When Mn on Ga's site in wurtzite GaN (P63mc) is calculated with DD-RSH-CAM, the r_min(Mn–N), charge state q = +2 is 1.88 Å, the off-centre displacement of the Mn atom at charge +2 is 0.02 Å, the r_min(Mn–N), charge state q = +1 is 1.93 Å, the off-centre displacement of the Mn atom at charge +1 is 0.04 Å, the r_min(Mn–N), charge state q = 0 is 1.93 Å and the off-centre displacement of the Mn atom at charge 0 is 0.04 Å.